Computed values

ScTc2SiC (Cmcm) by r2SCAN -> bulk elastic modulus 191 GPa
SrBa3O4 (Pm-3m) by r2SCAN -> bulk elastic modulus 79 GPa
HfCa2GeO6 (P21/c) by r2SCAN -> bulk elastic modulus 188 GPa
SnBa9O10 (P21) by PBEsol -> bulk elastic modulus 61 GPa
Mg2Ir2Si (Immm) by PBEsol -> bulk elastic modulus 136 GPa
Pa4Y3C10 (I4/mmm) by r2SCAN -> bulk elastic modulus 154 GPa
LaPtBeO (P4/nmm) by PBEsol -> bulk elastic modulus 99 GPa
ZrTe (I41md) by r2SCAN -> bulk elastic modulus 102 GPa
HfRu2RhIn2 (P4/mmm) by r2SCAN -> bulk elastic modulus 187 GPa
AlFeNa2O4 (Pc) by r2SCAN+U -> bulk elastic modulus 82 GPa
Cd2GeON2 (Cc) by r2SCAN -> bulk elastic modulus 134 GPa
HfBe2F8 (P-4n2) by r2SCAN -> bulk elastic modulus 51 GPa
Ti3Hf3Ge2B (P-62m) by r2SCAN -> bulk elastic modulus 152 GPa
MnZn2O3 (Cmc21) by r2SCAN -> bulk elastic modulus 139 GPa
IrNb2B2 (Cmmm) by PBEsol -> bulk elastic modulus 294 GPa
InHf3B4 (P-6m2) by r2SCAN -> bulk elastic modulus 184 GPa
RuLaSiO (P4/nmm) by PBEsol -> bulk elastic modulus 101 GPa
α-Si3N4 by r2SCAN -> bulk elastic modulus 240 GPa; vs experimental value: bulk modulus 248 GPa (α, polycrystal)
Al6NbZr (P4/mmm) by r2SCAN -> bulk elastic modulus 122 GPa
TiTaRe2 (Fm-3m) by r2SCAN -> bulk elastic modulus 272 GPa
h-WO3 (P6/mmm) by r2SCAN -> bulk elastic modulus 194 GPa; vs experimental value: WO3 (P21/c): bulk modulus 27 GPa
TiTaVB6 (P-6m2) by r2SCAN -> bulk elastic modulus 271 GPa
PbHfO4 (Pnc2) by r2SCAN -> bulk elastic modulus 154 GPa
Al3Zr (P63/mmc) by r2SCAN -> bulk elastic modulus 110 GPa
InTlTeO6 (P321) by r2SCAN -> bulk elastic modulus 152 GPa
GaRh4Pr (P6/mmm) by PBEsol -> bulk elastic modulus 180 GPa
TiPbCa2O6 (Pmn21) by PBEsol -> bulk elastic modulus 151 GPa
SnZrHf6O16 (P-42m) by r2SCAN -> bulk elastic modulus 190 GPa
Ti3P-type Ta3Si by r2SCAN -> bulk elastic modulus 221 GPa
InZn2Mg2NS4 (Pca21) by r2SCAN -> bulk elastic modulus 78 GPa
rock-salt ScAs by r2SCAN+rVV10 -> bulk elastic modulus 94 GPa
Ga4PbO8 (C2/m) by r2SCAN+rVV10 -> bulk elastic modulus 150 GPa